{"compound": "[Cu(HS)(H₂O)] in water", "system": "linear, singlet; ligand, in any protonation state: sulfide", "method": "ωB97M-V/SMD//B3LYP-D4 with no outer waters", "HOMO energy [eV]": -8.357, "energy of the lowest unoccupied molecular orbital (which may be diffuse) [eV]": 0.545, "continuum solvation energy [kJ/mol]": -78.6, "dipole moment [D]": 10.26}
{"compound": "aqueous [HfF7]³⁻", "system": "capped trigonal prismatic, singlet", "method": "ωB97M-V/SMD//B3LYP-D4 with no outer waters", "HOMO energy [eV]": -10.634, "energy of the lowest unoccupied molecular orbital (which may be diffuse) [eV]": 1.189, "continuum solvation energy [kJ/mol]": -1821.9, "μ (center-of-mass origin) [D]": 1.01}